Calculated properties

| crystal | symmetry | case | theory | result |
|---|---|---|---|---|
| HgZn$_2$O$_3$ | Fdd2, No. 43 | - | HSE06 | calculated occupied-unoccupied gap 0.927 eV |
| silica (SiO$_2$) | I-42d, No. 122 | $\mathrm{Bi_{Si}}$ defect, substitution level 1/16 | DD-RSH-CAM | calculated occupied-unoccupied gap 4.809 eV; total spin moment per cell 1 μB; maximum spin magnetic moment on a single atom 0.207 μB |